DFT results

formula	case	theory	remark	single-atom adsorption strength relative to the gas-phase atom (higher = more strongly bound) [eV]
single Mn adatom on β-Si3N4(10-10) with 4.5 NH2 and 4.5 NH per nm²	no reaction with the surface	HSE06+D3(BJ)//r2SCAN+rVV10	the same calculation in r2SCAN+rVV10 missed its lab check	0.62
single Au adatom on a MoTe2 monolayer	no reaction with the surface	GGA-PBEsol	the same calculation in r2SCAN+rVV10 missed its lab check	1.49